Q: What does PBEsol on r2SCAN geometries give for slip by 1/3[-12-10] on (10-10) in AlN (P63mc) (between atomic planes 0.90 Å apart, between its closer planes) (remark: not checked against measurements)?
A: The unstable stacking energy, atoms relaxed only perpendicular to the fault plane is 4043 mJ/m².

Task: estimate the r2SCAN meta-GGA result for glide on (111) with slip vector 1/6[11-2] in InAs (F-43m) (glide set, p-type, free carriers 2×10²⁰ /cm³) (remark: not checked against measurements).
Answer: unstable stacking energy, atoms relaxed only perpendicular to the fault plane 986 mJ/m², normalised shear displacement at the peak of the γ-line, out-of-plane relaxation only 0.5, ideal shear strength (atoms relaxed only normal to the slip plane) 12.61 GPa and generalized stacking fault energy (GSFE) at the end of the slip path, relaxed only normal to the fault plane 28.7 mJ/m²

Q: What does HSE06 on r2SCAN geometries give for glide on (111) with slip vector 1/2[1-10] in ZnS (F-43m) (glide-set plane) (remark: not checked against measurements)?
A: The unstable stacking energy, atoms relaxed only perpendicular to the fault plane is 2846 mJ/m².

Task: estimate the LDA on r2SCAN geometries result for slip by 1/2[1-11] on (110) in CuPd (Pm-3m) (remark: not checked against measurements).
Answer: unstable stacking energy, atoms relaxed only perpendicular to the fault plane 503 mJ/m² and generalized stacking fault energy (GSFE) at the end of the slip path, relaxed only normal to the fault plane 162 mJ/m²

Q: What does LDA on r2SCAN geometries give for glide on (111) with slip vector 1/2[1-10] in C (Fd-3m) (shuffle plane, 2% in-plane biaxial compression) (remark: not checked against measurements)?
A: The unstable SFE with both in-plane and out-of-plane relaxation is 9278 mJ/m².

Task: estimate the r2SCAN meta-GGA result for glide on (111) with slip vector 1/2[1-10] in AlSb (F-43m) (shuffle set) (remark: not checked against measurements).
Answer: unstable stacking energy, atoms relaxed only perpendicular to the fault plane 1011 mJ/m², normalised shear displacement at the peak of the γ-line, out-of-plane relaxation only 0.5 and ideal shear strength (atoms relaxed only normal to the slip plane) 7.90 GPa

Task: estimate the PBEsol on r2SCAN geometries result for glide on (111) with slip vector 1/2[1-10] in CaF2 (Fm-3m) (slip between the closely spaced atomic planes, d = 0.79 Å) (remark: not checked against measurements; the crystal is soft or unstable, so it depends on the cell's height).
Answer: unstable stacking energy, atoms relaxed only perpendicular to the fault plane 2227 mJ/m²

Q: What does LDA on r2SCAN geometries give for glide on (111) with slip vector 1/6[11-2] in Cu3Pd (Pm-3m) (interlayer distance across the slip plane: 2.12 Å) (remark: not checked against measurements)?
A: The unstable stacking energy, atoms relaxed only perpendicular to the fault plane is 206 mJ/m² and the generalized stacking fault energy (GSFE) at the end of the slip path, relaxed only normal to the fault plane is 138 mJ/m².